DFT results

optB88-vdW//r2SCAN+rVV10 run on hydrogen-terminated 4H-SiC(0001) surface with one H bonded to each topmost Si, bis(cyclopentadienyl)ruthenium adsorbed, 0.98 nm² supercell (remark: not checked against measurements; on the hexagonally stacked one of this polytype's two terraces) finished: molecular ΔE_ads (negative for binding) = -0.52 eV
r2SCAN+rVV10 run on amorphous HfO2 with 6.7 OH per nm², tetrakis(dimethylamido)hafnium adsorbed on a full inhibitor layer of acetic acid (bound by AcOH + OH* → C2H3O2* + H2O; 6.7 per nm²), 1.19 nm² cell (remark: not checked against measurements; one patch of a glass that a learned potential made) finished: molecular ΔE_ads (negative for binding) = -1.04 eV
optB88-vdW//r2SCAN+rVV10 run on p(2×2) asymmetric-dimer structure of clean Si(100), SiHCl3 adsorbed, 1.18 nm² supercell (remark: not checked against measurements) finished: molecular ΔE_ads (negative for binding) = -0.54 eV
HSE06-D3(BJ)//r2SCAN+rVV10 run on methylated amorphous SiO2 (a model of SiOCH), with 2.8 Si-CH3 and 1.4 OH per nm², bis(2,4-dimethylpentadienyl)ruthenium adsorbed on a full inhibitor layer of acetic acid (bound by AcOH + OH* → C2H3O2* + H2O; 0.7 per nm²), 1.45 nm² cell (remark: not checked against measurements; one patch of a glass that a learned potential made; the slab may have a lower form) finished: molecular ΔE_ads (negative for binding) = -0.72 eV